Simulation summary

Cs3Co3FeO8 (P-4)
functional: PBE+U
volume per atom: 20 Å^3/atom